{"formula": "Fe2NiGa inverse Heusler alloy", "xc": "DFT (PBEsol)", "remark": "without LO-TO splitting", "ω_max(Γ) [1/cm]": 270}